| Compound | Symmetry | Case | Functional | Calculated bandgap [eV] |
|---|---|---|---|---|
| Al$_2$Si$_2$O$_7$ | No. 12 | - | DD-RSH-CAM | 9.73 |
| Ca$_2$PdAu | No. 38 | - | rev-vdW-DF2 | 0.00 |
| MgCu2S2Se | I-4m2 | - | HSE06 hybrid DFT | 0.00 |
| B$_5$Al$_3$P$_5$As$_3$ | No. 156 | - | DFT (PBEsol) | 0.00 |
| B2PAs | I-42d | -3% uniaxial strain along [110] | HISS | 1.95 |
| AgCuAl$_2$S$_4$ | No. 121 | - | HISS | 3.26 |
| SrRu2P2 | I4/mmm | - | DFT (PBEsol) | 0.00 |
| TiW$_3$CN$_3$ | No. 25 | - | DFT (PBEsol) | 0.00 |
| TaTi3V2Cu2 | Pmm2 | - | BEEF-vdW | 0.00 |
| V$_4$SnTe$_8$ | No. 216 | - | DFT (PBEsol) | 0.00 |
| CuHg$_2$GaTe$_4$ | No. 121 | - | optPBE-vdW | 0.00 |
| Zr2Ti3VO2 | Imm2 | - | HSE12s | 0.00 |